Calculations on the point defect O(i) in bixbyite In2O3 in Ia-3 (charge -1, spin 1/2, about C1 symmetry, nucleus: In with 7 O at 2.15 to 2.33 Å, 2.15 Å from the atom with the most spin) with DD-PBE0 on HSE06 geometries (remark: this charge is never the stable one; the isotropic part lacks core polarization) yield a ¹¹⁵In isotropic hyperfine constant of -167 MHz and a b(¹¹⁵In) (A∥ = a + 2b) of -3.68 MHz.
Calculations on a nearest-neighbor Hf(In)–V(In) pair in InGaZnO4 (indium gallium zinc oxide) in P2/m (Ga and Zn ordered in rows, charge -1, spin 1/2, on the In site with 6 O at a mean 2.19 Å and the In site with 6 O at a mean 2.19 Å, about C1 symmetry, nucleus: In with 6 O at 2.10 to 2.26 Å, 2.23 Å from the atom with the most spin) with r²SCAN on HSE06 geometries (remark: the isotropic part lacks core polarization) yield a ¹¹⁵In isotropic hyperfine constant of -80.6 MHz and a b(¹¹⁵In) (A∥ = a + 2b) of -2.42 MHz.